First-principles data

Formula  Case  Functional  Remark  Minimum adsorbate–surface F–Rh distance [Å]  Internal F-H bond length of the adsorbate [Å]
HF* on F-precovered Rh(111), 9.9 F nm⁻²  supercell area of 1.01 nm²  rev-vdW-DF2  an adsorbed state may be short-lived  2.16  1.06